DFT results

FeTaF6 (space group Fm-3m), -2% uniaxial strain along [001] by PBEsol → frequency of the lowest Γ-point optical mode (negative values denote imaginary frequencies) -26.17 cm⁻¹
Hg2Zn2SeTe3 (space group P-4m2) by LDA → frequency of the lowest Γ-point optical mode (negative values denote imaginary frequencies) 19.18 cm⁻¹
InAl2N3 (space group P3m1), +1.5% biaxial strain in the (10-10) plane by PBEsol → frequency of the lowest Γ-point optical mode (negative values denote imaginary frequencies) 60.25 cm⁻¹
Ti2CoAl3 (space group R-3m), at 2 GPa by PBEsol → frequency of the lowest Γ-point optical mode (negative values denote imaginary frequencies) 107.5 cm⁻¹
In2GaAl2As5 (space group I-4m2), on the lattice of In2GaAl2P5 by r2SCAN → frequency of the lowest Γ-point optical mode (negative values denote imaginary frequencies) 42.59 cm⁻¹, mean clamped-ion dielectric constant 9.454, long-wavelength refractive index n∞ averaged over polarisation directions 3.075
SnTe (space group Pnma), at 1 GPa by r2SCAN+rVV10 → frequency of the lowest Γ-point optical mode (negative values denote imaginary frequencies) 22.09 cm⁻¹
HfNi2Cu (space group P4/mmm) by MACE-MPA-0 (machine-learned potential) → frequency of the lowest Γ-point optical mode (negative values denote imaginary frequencies) 111.4 cm⁻¹
LiZrAsO5 (space group C2/c) by HSE06 → frequency of the lowest Γ-point optical mode (negative values denote imaginary frequencies) -134.9 cm⁻¹
In3AlP2As2 (space group P3m1), -4.5% uniaxial strain along [1-100], other dimensions held by PBEsol → frequency of the lowest Γ-point optical mode (negative values denote imaginary frequencies) 31.55 cm⁻¹
InGaS2 (space group P21/m), +1.6% biaxial strain in the (010) plane by LDA → frequency of the lowest Γ-point optical mode (negative values denote imaginary frequencies) 35.77 cm⁻¹
ZnTe, +2.25% shear strain between [001] and [110] by PBEsol → frequency of the lowest Γ-point optical mode (negative values denote imaginary frequencies) 179.2 cm⁻¹
MgZrRu4 (space group F-43m), +2% biaxial strain in the (001) plane by PBEsol → frequency of the lowest Γ-point optical mode (negative values denote imaginary frequencies) 77.53 cm⁻¹